Computed values

Compound  Space group  Case  Functional  Average electron effective mass [m_0]
SnGeBi4Te8  P2/m  2D slab, 2-layer  HSEsol  0.10
Li2Ga2Se3S  C2  -  DFT (r2SCAN)  0.30